RbCrS2 (space group R3m) by SevenNet-l3i5 (machine-learned potential) -> G_VRH 29.10 GPa, E_Hill 73.58 GPa, C11 92.23 GPa, C12 34.41 GPa, C13 27.55 GPa, C33 104.8 GPa
AlZn2RbS4 (space group #121) by PET-MAD-S 1.6+D3(BJ) (machine-learned potential) -> G_VRH 15.95 GPa, E_Hill 43.30 GPa, C11 88.91 GPa, C12 67.05 GPa, C13 43.47 GPa, C33 42.61 GPa
InSc2N3 (space group #11) by GGA-PBEsol -> G_VRH 125.5 GPa, E_Hill 311.7 GPa, Poisson's ratio (Voigt–Reuss–Hill average) 0.241, aggregate compressional wave velocity V_P 7.928 km/s, transverse acoustic velocity v_T in polycrystalline form 4.629 km/s
Bi3SbTe4S2 (space group Pm) by rVV10 -> G_VRH 19.38 GPa, E_Hill 48.85 GPa, maximum zone-centre vibrational frequency of the computational cell 185.9 1/cm, ΔH_mix relative to Bi2Te2S (R-3m) and Sb2Te2S (R-3m) 1.001 meV/atom, Poisson's ratio (Voigt–Reuss–Hill average) 0.261
Ni4Ir (space group #87) by PET-OMat-S (machine-learned potential) -> G_VRH 98.21 GPa, E_Hill 256.6 GPa, C11 323.4 GPa, C12 158.0 GPa, C13 180.5 GPa, C33 304.4 GPa
ScTi2TaO8 (space group I-4m2) by PET-OMat-S+D3(BJ) (machine-learned potential) -> G_VRH 25.57 GPa, E_Hill 73.56 GPa, C11 293.0 GPa, C12 155.6 GPa, C13 134.8 GPa, C33 356.1 GPa
SrHfP2O8 (space group C2/m) by GGA-PBEsol -> G_VRH 41.60 GPa, E_Hill 102.9 GPa, Poisson's ratio (Voigt–Reuss–Hill average) 0.237, aggregate compressional wave velocity V_P 5.146 km/s, transverse acoustic velocity v_T in polycrystalline form 3.020 km/s
Bi2SrBaO2Te3 (space group #8) by MACE-MPA-0 (machine-learned potential) -> G_VRH 16.67 GPa, E_Hill 41.75 GPa, Poisson's ratio (Voigt–Reuss–Hill average) 0.253, aggregate compressional wave velocity V_P 2.807 km/s, transverse acoustic velocity v_T in polycrystalline form 1.615 km/s, Debye temperature from elastic constants 170.8 K
Ag3Na3As2 (space group #166) by PET-OMat-S+D3(BJ) (machine-learned potential) -> G_VRH 13.28 GPa, E_Hill 35.57 GPa, C11 68.98 GPa, C12 22.26 GPa, C13 22.50 GPa, C33 59.96 GPa
LiCuInGaTe4 (space group I-4) by PET-OMat-S (machine-learned potential) -> G_VRH 16.09 GPa, E_Hill 41.69 GPa, C11 46.60 GPa, C12 26.50 GPa, C13 27.34 GPa, C33 50.51 GPa
GaAl3Sb3As (space group Pm) by GGA-PBEsol -> G_VRH 30.95 GPa, E_Hill 78.49 GPa, Poisson's ratio (Voigt–Reuss–Hill average) 0.268, hardness (Vickers, empirical estimate) 4.674 GPa, aggregate compressional wave velocity V_P 4.681 km/s
B2PBi (space group #160) by r²SCAN -> G_VRH 92.44 GPa, E_Hill 217.7 GPa, C11 239.8 GPa, C12 50.61 GPa, C13 38.13 GPa, C33 280.5 GPa
Ti2NiPd (space group P4mm) by EAM (force field) (remark: doubtful: it relaxed to a cell whose proportions differ from the given one's by over 8%) -> G_VRH 30.94 GPa, E_Hill 85.74 GPa, C11 136.1 GPa, C12 112.9 GPa, C13 123.8 GPa, C33 134.8 GPa
SnZn2SiAsP3 (space group #1) by MACE-MPA-0 (machine-learned potential) -> G_VRH 34.03 GPa, E_Hill 88.38 GPa, maximum zone-centre vibrational frequency of the computational cell 418.8 1/cm, ΔH_mix relative to Zn2SnSiAs4 (I-4) and Zn2SnSiP4 (I-4) 1.560 meV/atom, Poisson's ratio (Voigt–Reuss–Hill average) 0.298, aggregate compressional wave velocity V_P 5.321 km/s
Ir3PtGa4 (space group P4/mmm) by PET-OMat-S (machine-learned potential) -> G_VRH 49.64 GPa, E_Hill 137.3 GPa, C11 314.6 GPa, C12 105.2 GPa, C13 173.1 GPa, C33 234.3 GPa
Cu2Cs2Cl2IBr (space group #38) by GGA-PBEsol -> G_VRH 8.59 GPa, E_Hill 22.61 GPa, maximum zone-centre vibrational frequency of the computational cell 253.0 1/cm, ΔH_mix relative to CsCuClBr (Cmcm) and CsCuClI (Cmcm) 4.912 meV/atom, Poisson's ratio (Voigt–Reuss–Hill average) 0.316, aggregate compressional wave velocity V_P 2.643 km/s
SrMg2F6 (space group P-31m) by vdW-DF-cx -> G_VRH 31.27 GPa, E_Hill 81.64 GPa, C11 115.4 GPa, C12 53.90 GPa, C13 52.17 GPa
InHg2AgSeS3 (space group #8) by GGA-PBEsol -> G_VRH 15.19 GPa, E_Hill 41.61 GPa, maximum zone-centre vibrational frequency of the computational cell 306.2 1/cm, ΔH_mix relative to AgHg2InS4 (Cm) and AgHg2InSe4 (Cm) 1.471 meV/atom, Poisson's ratio (Voigt–Reuss–Hill average) 0.370, aggregate compressional wave velocity V_P 3.357 km/s
PtPdTe2 (space group #47) by PET-OMat-S (machine-learned potential) -> G_VRH 12.86 GPa, E_Hill 36.35 GPa, Poisson's ratio (Voigt–Reuss–Hill average) 0.413, aggregate compressional wave velocity V_P 3.210 km/s, transverse acoustic velocity v_T in polycrystalline form 1.236 km/s, Debye temperature from elastic constants 138.3 K
AgEuSF (space group #129) by SevenNet-0 (machine-learned potential) -> G_VRH 21.44 GPa, E_Hill 57.84 GPa, C11 105.8 GPa, C12 48.90 GPa, C13 47.27 GPa, C33 81.26 GPa
ZnZr3 (space group #221) by PET-OMat-S (machine-learned potential) -> G_VRH 47.71 GPa, E_Hill 120.1 GPa, C11 128.3 GPa, C12 60.44 GPa, C44 59.96 GPa, Poisson's ratio (Voigt–Reuss–Hill average) 0.259
Bi2CaO6 (space group #162) by PET-OMAD-S (machine-learned potential) -> G_VRH 38.23 GPa, E_Hill 99.35 GPa, C11 179.7 GPa, C12 94.25 GPa, C13 49.79 GPa, C33 81.25 GPa
PbHf2SiO8 (space group #35) by BEEF-vdW -> G_VRH 95.53 GPa, E_Hill 245.1 GPa, Poisson's ratio (Voigt–Reuss–Hill average) 0.283, aggregate compressional wave velocity V_P 6.149 km/s, transverse acoustic velocity v_T in polycrystalline form 3.383 km/s
Pt3Pd2NiSb6 (space group #148) by MACE-MPA-0 (machine-learned potential) -> G_VRH 33.82 GPa, E_Hill 92.08 GPa, maximum zone-centre vibrational frequency of the computational cell 194.6 1/cm, ΔH_mix relative to NiPtSb2 (P-3m1) and PdPtSb2 (P-3m1) 6.964 meV/atom, Poisson's ratio (Voigt–Reuss–Hill average) 0.361, aggregate compressional wave velocity V_P 3.836 km/s
Re9CN2 (space group P-62m) by PET-OMAD-S (machine-learned potential) -> G_VRH 200.0 GPa, E_Hill 511.3 GPa, maximum zone-centre vibrational frequency of the computational cell 667.4 1/cm, ΔH_mix relative to Re3N (P-6m2) and Re3C (P-6m2) -11.03 meV/atom, Poisson's ratio (Voigt–Reuss–Hill average) 0.278, aggregate compressional wave velocity V_P 5.764 km/s
In4C3 (space group #166) by MACE-MPA-0 (machine-learned potential) -> G_VRH 20.95 GPa, E_Hill 56.27 GPa, C11 121.7 GPa, C12 66.30 GPa, C13 46.92 GPa, C33 51.36 GPa
In5P3Sb2 (space group I-4m2) by r²SCAN -> G_VRH 28.22 GPa, E_Hill 72.59 GPa, C11 102.0 GPa, C12 24.66 GPa, C13 43.68 GPa
Zr3GeO8 (space group #215) by rigid-ion Morse (force field) -> G_VRH 89.00 GPa, E_Hill 239.3 GPa, C11 503.4 GPa, C12 132.9 GPa, C44 51.83 GPa, Poisson's ratio (Voigt–Reuss–Hill average) 0.344
CuAgF6 (space group #148) by SevenNet-0 (machine-learned potential) -> G_VRH 13.30 GPa, E_Hill 32.66 GPa, C11 31.24 GPa, C12 5.69 GPa, C13 17.58 GPa, C33 50.17 GPa
GaTiHfC (space group #164) by PET-OMAD-S (machine-learned potential) -> G_VRH 94.25 GPa, E_Hill 229.0 GPa, C11 268.5 GPa, C12 76.19 GPa, C13 72.33 GPa, C33 230.0 GPa
CaPb2S3 (space group #164) by PET-OMat-S (machine-learned potential) -> G_VRH 30.38 GPa, E_Hill 76.65 GPa, C11 88.82 GPa, C12 28.77 GPa, C13 40.34 GPa, C33 86.17 GPa
Pb3S2Se (space group #164) by DFT-LDA -> G_VRH 34.24 GPa, E_Hill 86.84 GPa, C11 106.4 GPa, C12 32.16 GPa, C13 49.18 GPa, C33 88.11 GPa